formula  space group  case  theory  remark  result  measured
monoclinic GaCl2I  #12  at 4.5 GPa  rVV10  -  atomic volume 26.7 Å³/atom  -
tetragonal KRb3Sr4BiAs3  #107  -  DFT (r2SCAN)  -  enthalpy of formation -0.94 eV/atom  -
tetragonal Zr3GeO8  #121  under biaxial strain of +2% in the (110) plane, other dimensions fixed  DFT (PBEsol)  -  static dielectric constant κ 26.3  -
InGaZnO4  R3m  -1% biaxial strain in the (0001) plane  DFT (r2SCAN)  -  strain perpendicular to the (0001) plane 0.950 %  -
monoclinic ordered BeGeP1.5As0.5  #5  -  hybrid DFT (HSE06)  -  calculated VBM–CBM gap 1.46 eV  -
rhombohedral SrRuZnH6  #160  -  DFT (PBEsol)  -  minimum optical phonon frequency ω_min at the Γ point (imaginary modes negative) 91.84 cm⁻¹; average electronic part of the relative permittivity 5.406; directionally averaged long-wavelength refractive index 2.325; optical birefringence (extraordinary minus ordinary) -0.394  -
monoclinic ordered AlCuSTe0.5Se0.5  #8  -  DFT (PBEsol)  -  incompressibility 69 GPa  -
monoclinic Al2S3  #12  -  DD-RSH-CAM  -  calculated VBM–CBM gap 4.08 eV  Al2S3 (wurtzite): band gap 4.1 eV (298 K)
monoclinic AuCuGa2Te2Se2  #5  -  r2SCAN+SOC  -  enthalpy of formation -0.36 eV/atom  -
B19 VPt  #51  +1.5% uniaxial strain parallel to [001]  PBEsol+DMFT  -  largest lasting magnetic moment of any d shell in the paramagnetic regime 0.505 Bohr magnetons; largest instantaneous d-shell moment m_inst 1.974 Bohr magnetons; quasiparticle mass enhancement 1.491  -
WRu  Pm-3m  -  DFT (PBEsol)  -  atomic volume 14.8 Å³/atom  -
Ta2Cu  I4/mmm  -  hybrid DFT (HSE06)  without LO-TO splitting  maximum zone-center phonon frequency (no LO-TO splitting) 200 cm⁻¹  -